Computed values

r2SCAN+rVV10 run on densified amorphous SiO2, one CO molecule, at one cell's bottleneck, in a ring of 9 Si and 9 O atoms, centred 2.12 Å from the nearest atom of the undisturbed glass, closest contact C to O 2.38 Å, at the transition state (remark: the glass is a bond-switching model) finished: highest harmonic vibrational wavenumber of the guest in the rigid glass = 2150 cm^-1, guest harm. vib. freq. (2nd highest, glass fixed) = 420 cm^-1, 3rd highest harmonic frequency of the guest (host atoms fixed) = 290 cm^-1, rigid-host harmonic frequency ω of guest mode 4 (in descending order of frequency) = 270 cm^-1, rigid-host harmonic frequency ω of guest mode 5 (in descending order of frequency) = 250 cm^-1